tetragonal CdGaBO4 (I-4), element: Ga
functional: r²SCAN-L
average ⁷¹Ga isotropic shielding: 1558 ppm
spread of ⁷¹Ga shielding across sites: 0 ppm